DFT results

orthorhombic VHfO4 (space group Pmn2_1), neutral oxygen vacancy defect (next to 1 V), 24-atom cell, from the pure elements; PBE (remark: doubtful: a label or description may not fit the structure that was computed); formation energy 3.74 eV
B82-AlZr2 (11-20) surface (space group P6_3/mmc), 9.7 Å film; PBE; density of states within about 0.2 eV of the Fermi level 1.159 states/eV per atom
hexagonal WHfN2 (11-20) surface (space group P-6m2), 8.7 Å film; PBEsol (remark: doubtful: it includes the strain energy of another functional's geometry); surface energy 2.77 J/m²
orthorhombic V2B3 (001) surface (space group Cmcm), 10.4 Å film; PBE; theoretical band gap 0.00 eV